Calculations on La2MoO6 (Ccce, #68) with GGA-PBEsol (remark: doubtful) yield a conduction-band effective mass of 2.51 m0.